GGA-PBEsol run on Ca2Zn7Al (P-4m2) finished: density of states within about 0.4 eV of the Fermi level = 0.438 states/eV per atom